With HSE06, we obtain for the (110) facet of monoclinic YAgS2 (C2/m, monoclinic) (11.5 Å film) an avg. NN distance rNN of 2.507 angstrom, a slab thickness d between the centres of the outermost atoms of 10.78 angstrom and a separation of the closest pair of atoms of 2.376 angstrom.
Calculations on the (100) facet of monoclinic Mg2Ga2Al3 (C2/m, monoclinic) (4.7 Å film) with r2SCAN yield an avg. NN distance rNN of 2.734 angstrom, a slab thickness d between the centres of the outermost atoms of 3.192 angstrom and a separation of the closest pair of atoms of 2.641 angstrom.
With r2SCAN, we obtain for the (10-10) facet of hexagonal ScNi2Sb (P63/mmc, hexagonal) (10.9 Å film) an avg. NN distance rNN of 2.497 angstrom, a slab thickness d between the centres of the outermost atoms of 9.215 angstrom and a separation of the closest pair of atoms of 2.346 angstrom.
Calculations on the (10-10) facet of rhombohedral PbSnPo2 (R-3m, rhombohedral) (8.0 Å film) with HSE06 yield an avg. NN distance rNN of 3.074 angstrom, a slab thickness d between the centres of the outermost atoms of 7.114 angstrom and a separation of the closest pair of atoms of 3.006 angstrom.